First-principles data

Compound  Symmetry  Case  Theory  Remark  Result
Ge-alloyed polar Pca2₁ Hf0.75Zr0.25O2 with Ge on 3.12% of cation sites  -  fully relaxed, single Hf23Zr8GeO64 SQS  HSE06 hybrid DFT  not checked against measurements  mean optical dielectric constant 4.47
pre-reaction complex of the gas-phase oxidative addition Rh(acac)(CO) + PH3 → RhH(acac)(PH2)(CO)  -  singlet; acac: acetylacetonate  ωB97X-D3(BJ)  -  scissile P–H bond distance 1.41 Å; Mayer bond order of the P–H bond broken in the reaction 0.95; Rh-P bond distance (bond that forms during the reaction) 2.20 Å; bond order (Mayer) of the Rh–P bond formed on going from reactants to products 0.99; Rh-H bond distance (bond that forms during the reaction) 3.07 Å; bond order (Mayer) of the Rh–H bond formed on going from reactants to products 0.00
Ta  Im-3m, no. 229  substitutional Ni on the Ta site at the 1/2⟨111⟩ screw dislocation, b = 1/2⟨111⟩, line direction ⟨111⟩, defect spacing of 8.5 Å along the line  GGA-PBEsol  -  shortest interatomic distance to Ni in the bulk crystal 2.79 Å; q_Löwdin(Ni), bulk 0.50 e
the transition state of the gas-phase protolysis W(CH3)4(OH)2 + H2O → W(CH3)3(OH)3 + CH4  -  singlet path  ωB97X-D3(BJ)  -  H···C separation in the nascent bond 1.36 Å; Mayer bond order of the forming H-C bond 0.46
OH/H2O-terminated GaN(0001) (3:1, one adsorbate on each top Ga atom)  -  In atom (in C2H6In; bonded to 2 C, and to 2 O of the surface) of the adsorbed product of the step O-H* + InMe3 → O-InMe2* + CH4, 0.95 nm⁻² coverage  r2SCAN ΔSCF on r2SCAN+rVV10 geometries  its lab check passed, but had no case like this; the slab has an unscreened polarization field; the surface is metastable, as it has a lower form; the slab's own field lowers the top's lines by roughly 0.2 eV against the substrate's; its calibration, in a metal, may not carry over; the product may have lower forms  BE(In 3d5/2) relative to E_vac of the surface prior to adsorption (single-line experimental calibration) 449.58 eV
4H-SiC  P63mc  Ga on Si's site next to Mg on Si's site, 4H polytype, charge -1, spin 1, on the hexagonal site of Si and the quasi-cubic site of Si, about C1 symmetry, nucleus: C with 3 Si at 1.82 to 1.84 Å and 1 Mg at 2.10 Å, 3.33 Å from the atom with the most spin  r2SCAN on HSE06 geometries  the ground state is unsure; in a test radical the isotropic part was over 25% off the all-electron value  carbon-13 contact hyperfine coupling 8.90 MHz; b(¹³C) (where A∥ = a + 2b) 4.06 MHz
Zr interstitial in a-W64B20N16  -  largest interstitial voids as initial sites, relaxed, arithmetic mean over sites  r2SCAN meta-GGA  a learned potential made the glass  Bader effective charge of Zr at the easiest hop's saddle, positive for electron loss 1.61 e; volume enclosed by the zero-flux surfaces around Zr at the lowest-barrier hop's saddle point 12.3 Å^3; m_Zr at the transition state (TS) of the lowest-barrier hop 0 μB; d_min(Zr–X), X = any atom, at the lowest-energy-barrier saddle point 2.18 Å
Au  Fm-3m, no. 225  Na diffusion by exchange with a vacancy, Au-site substitutional–vacancy pair, vacancy also on the Au site  optB86b-vdW on r2SCAN geometries  not checked against measurements  activation energy for migration in three dimensions 0.51 eV; energy of the highest solute–vacancy exchange transition state above the lowest-energy solute–vacancy pair 0.30 eV; solute–vacancy binding energy (positive = attractive) 0.00 eV